Simulation summary

iridium (111) on lithium tantalate (10−10) by r2SCAN+rVV10 with HSE06 band edges -> Φ_Bn 1.82 eV